Crystal & Case & Theory & Remark & Result \\
\hline
hexagonal molybdenum disilicide & cobalt interstitial, μ$_{i}$ = μ$_{i}$(pure element) for every species & r2SCAN with HSE06 band edges & an unsure finite-size correction; a lower state may be missing; not checked against measurements & E$_{form}$ (E$_{F}$ at midgap) 2.03 eV; favoured charge state with the Fermi energy at the middle of the band gap -1 e \\
monoclinic hafnium oxide & hafnium-site zirconium next to the oxygen vacancy, O site with Hf coordination number 3 and average bond distance 2.08 Å, supercell moment 0 μB for charge +2, 1 μB for charge +1 & HSE06 & the host also self-traps holes; such energies were too low in their lab check & vertical photoluminescence energy for hole capture at charge +1 2.38 eV; vertical photoionization energy for hole emission from charge state +2 4.80 eV \\
process e⁻ + WO$_{2}$(NH$_{2}$) → WO$_{2}$ + NH$_{2}$⁻ (dissociative attachment, gas phase) & - & r2SCAN-D4//ωB97X-D3(BJ) & not checked against measurements & thermodynamic energy threshold E$_{thr}$ at 0 K 4.08 eV \\
amorphous In-Ga-Zn oxide (In:Ga:Zn = 1:1:2) & O atom (bonded to 1 In, 1 Ga and 1 Zn; 2.75 Å from the defect) at interstitial H (charge +1; as a hydroxyl; nearest metals Zn at 2.5 Å, Zn at 2.6 Å, In at 2.7 Å, In at 2.8 Å and Ga at 2.9 Å) & r2SCAN & such values missed their lab check; a learned potential made the glass; includes a lasting rearrangement of the glass & ¹⁷O C_Q 5.09 MHz; asymmetry parameter of the nuclear quadrupole interaction 0.23 \\